Computed values

| Crystal | Case | Method | Remark | Shortest Si–O bond length [Å] | d_max(Si–O) [Å] | Length of the Si–C bond [Å] | Distance from adsorbate Si to the bonded surface O atom [Å] | Perpendicular height above the outermost heavy atom of the adsorbate-free substrate [Å] |
|---|---|---|---|---|---|---|---|---|
| hydroxylated anatase TiO2(001), with 4.7 terminal OH per nm² | Si atom (bonded to 3 O and C, and to O of the surface) of intact adsorbed Si(nPr)(OMe)3, coverage 0.78 per nm² | r2SCAN+rVV10 | the real surface's full reconstruction is left out | 1.66 | 1.81 | 1.87 | 1.71 | 0.7 |